{"formula": "O vacancy with added 2 H near the interface of SiO2 on relaxed Si0.5Ge0.5(001)", "case": "within non-crystalline SiO2, 0.0 Å from interface no. 1", "xc": "HISS", "remark": "one site in one model; one charge is only metastable; the passivant doesn't stay bonded at the defect; the same calculation in HSE06 missed its lab check", "defect transition level (+2/0) above EV of Si0.5Ge0.5 [eV]": -1.43, "defect transition level (+1/0) above EV of Si0.5Ge0.5 [eV]": -3.05}